First-principles data

Q: What does r²SCAN give for a-BaO–TeO2 (13 mol% BaO, 87 mol% TeO2) (remark: a learned potential made the glass)?
A: The static dielectric constant ε_0 is 25.1.